Simulation summary

* rhombohedral yttrium zirconium tungsten nitride (Y7ZrW4N16) (space group R-3m): r²SCAN calculated band gap 0.00 eV